compound, space group, method, remark, formation enthalpy [eV per atom]
NaAgSeTe2, C2/c, vdW-DF3-opt2, doubtful: it includes the strain energy of another functional's geometry, -0.2